Nd3Tb3CrBiTe (P-6); r²SCAN; formation energy per atom: -0.65 eV atom⁻¹
SnGe5Si (C2); r²SCAN; magnetic moment per atom: 0.00 μ_B/atom
orthorhombic perovskite RbNbO3; r²SCAN; modulus of rigidity: 41 GPa; Young's modulus E: 108 GPa
NbRuS4 (P1); r2SCAN+rVV10 (remark: the magnetic order is undecided); magnetic moment per atom: 0.01 μ_B/atom
MgNiO2 (R-3m); r2SCAN+U; atomic volume: 9.2 A^3/atom
Bi2SiSe5 (P21/c); r2SCAN+rVV10; atomic volume: 29.4 A^3/atom
LiZnIn3Bi4 (P-42m); r2SCAN+rVV10; atomic volume: 32.6 A^3/atom
CuV4O10 (C2/m), (001) surface plane; r²SCAN; surface energy σ: 0.25 J/m²
FePd2 (Pnma); r²SCAN; magnetic moment per atom: 1.35 μ_B/atom
Hf3Ti2N6 (C2/m); r²SCAN; formation energy per atom: -1.78 eV atom⁻¹
Cu4O3 (I41/amd); r²SCAN; volumetric mass density: 6.06 g/cm^3; energy relative to competing phases: 13 meV/atom; cohesive energy Ec: 4.09 eV atom⁻¹ [expt.: density 6.04 g/cm³ (paramelaconite, tetragonal)]
Ti4RuGe (P-3m1); r²SCAN; formation energy per atom: -0.54 eV atom⁻¹
Ba4Be4Si19 (P42mc); r²SCAN; formation energy per atom: -0.21 eV atom⁻¹
Rb7TlGe8Te12 (R3), no spin; r2SCAN+rVV10; atomic volume: 36.1 A^3/atom
MgCdGe2As2P2 (C2); r2SCAN+rVV10; atomic volume: 23.3 A^3/atom
Mg2Nb3W5 (Cmcm); r²SCAN; formation energy per atom: -0.01 eV atom⁻¹
K7Ti8Te16 (R-3m), (0001) surface plane; r2SCAN+rVV10; surface energy σ: 0.42 J/m²
Sc4Co2Pd5Sn4 (P-42m), (001) surface; r²SCAN; surface energy σ: 1.31 J/m²
ThPH (P63/mmc); LDA; modulus of rigidity: 79 GPa; Young's modulus E: 196 GPa
NbV4CrAu2 (P-4m2), (100) surface plane; r²SCAN; surface energy σ: 2.20 J/m²
TlRuO4 (P42/mmc); r²SCAN; atomic volume: 14.3 A^3/atom
YZn2MoO6 (P1); r²SCAN; calculated smallest direct band-gap energy Eg,dir: 0.57 eV
Hf2WO7 (P-1), no spin; r2SCAN+rVV10; atomic volume: 11.9 A^3/atom
NaOsSiO5 (C2/c); HSE06; magnetic moment per atom: 0.00 μ_B/atom